Calculated properties

According to a mean-field microkinetic model on r²SCAN+rVV10//rev-vdW-DF2 (worse than guessing on published processes), Ru deposition on an Ru(10-15) substrate by thermal ALD with sequential exposures to Ru(1,3-C6H8)(CO)3 and O2 (doses: 10 Pa for 2 s then 100 Pa for 10 s, with 5 s purges, chd: 1,3-cyclohexadiene) (remark: this model missed its lab check; every site acts as a step edge in the model; the precursor already loosens a ligand as it lands; the model has no sink for the precursor's carbon, so any that stays limits growth; saturation is unsure, as dense layers rebuild the surface; unlimited, CVD-like growth from an endless supply of gas, with solid C favoured) has a net growth per cycle of ruthenium at a deposition temperature of 300 °C of 900 atoms/nm² and a net growth per cycle of ruthenium at a deposition temperature of 400 °C of 5500 atoms/nm².